{"formula": "hydrogen-free a-SiOC containing 9 at.% carbon (Si42C10O64 cell)", "case": "reaction Si-C + HF → Si-F + H-C of one molecule with one Si-C bond, at one 1.98 Å bond picked for a low product, with the attacked Si bonded to 3 O and 1 C, and the leaving C to 4 Si at angles of 108°, 108° and 120° to the bond", "xc": "r2SCAN+rVV10", "remark": "the glass is a bond-switching model", "ZPE correction to the energy of the unreacted molecule next to the bond (relative to the free gas and bare glass) [eV]": 0.08, "ZPE(TS) − ZPE(free gas) − ZPE(empty glass) [eV]": 0.01, "ΔE_ZPE for the reaction (starting from the free gas and the empty glass) [eV]": 0.14}
{"formula": "borophosphosilicate glass (BPSG) with 3 B and 2 P atoms per 14 Si atoms (Si28B6P4O75 cell)", "case": "reaction P-O + NH3 → P-NH2 + H-O of one molecule with one P-O bond, attack at P with 4 O nearest neighbors, breaking a typical 1.58 Å bond to O, which has 1 B and 1 P as neighbors and a bond angle of 140°", "xc": "r2SCAN+rVV10", "remark": "the glass is a bond-switching model; other bonds change too", "ZPE correction to the energy of the unreacted molecule next to the bond (relative to the free gas and bare glass) [eV]": 0.19, "ΔE_ZPE for the reaction (starting from the free gas and the empty glass) [eV]": 0.10}
{"formula": "Si27C18O45H54 model of organosilicate glass (SiCOH) with a methyl-to-silicon ratio of 2:3", "case": "reaction Si-O + H2O → Si-OH + H-O of one molecule with one Si-O bond, local geometry of one site selected for a low transition state: Si–O 1.63 Å, Si–O–Si 126°, 4 O nearest neighbours at the attacked Si, 2 Si at the leaving O", "xc": "r2SCAN+rVV10", "remark": "the glass is a bond-switching model", "ZPE correction to the energy of the unreacted molecule next to the bond (relative to the free gas and bare glass) [eV]": 0.08, "ZPE(TS) − ZPE(free gas) − ZPE(empty glass) [eV]": 0.00, "ΔE_ZPE for the reaction (starting from the free gas and the empty glass) [eV]": 0.08}
{"formula": "hydrogenated amorphous silicon carbonitride (SiCN:H) with 39% H (modelled as Si36N22C28H54)", "case": "reaction Si-CH3 + CH3OH → Si-OCH3 + CH4 of one molecule with one Si-CH3 bond, at one 1.86 Å bond picked for a low product, with the attacked Si bonded to 1 H, 2 N and 1 C, and the leaving C to 3 H and 1 Si at angles of 105°, 107° and 120° to the bond", "xc": "r2SCAN+rVV10", "remark": "the glass is a bond-switching model", "ZPE correction to the energy of the unreacted molecule next to the bond (relative to the free gas and bare glass) [eV]": 0.08, "ZPE(TS) − ZPE(free gas) − ZPE(empty glass) [eV]": -0.05, "zero-point vibrational energy correction to ΔE_rxn (from the separated molecule and glass, by-product taken out to the gas phase) [eV]": -0.03}
{"formula": "a-SiOCN (11 at.% H, Si40O40N18C10H14 supercell)", "case": "reaction Si-C + H2 → Si-H + H-C of one molecule with one Si-C bond, at one 1.99 Å bond picked for a low transition state, with the attacked Si bonded to 2 O, 1 N and 1 C, and the leaving C to 4 Si at angles of 101°, 109° and 119° to the bond", "xc": "r2SCAN+rVV10", "remark": "the glass is a bond-switching model", "ZPE correction to the energy of the unreacted molecule next to the bond (relative to the free gas and bare glass) [eV]": 0.04, "ΔE_ZPE for the reaction (starting from the free gas and the empty glass) [eV]": 0.30}
{"formula": "bond-switch-generated a-SiO2 of normal density", "case": "reaction Si-O + HF → Si-F + H-O of one molecule with one Si-O bond, for one representative 1.61 Å Si–O bond, attacked Si coordinated by 4 O, leaving O by 2 Si, Si–O–Si angle 141°", "xc": "r2SCAN+rVV10", "remark": "the glass is a bond-switching model", "ZPE correction to the energy of the unreacted molecule next to the bond (relative to the free gas and bare glass) [eV]": 0.07, "ΔE_ZPE for the reaction (starting from the free gas and the empty glass) [eV]": 0.10}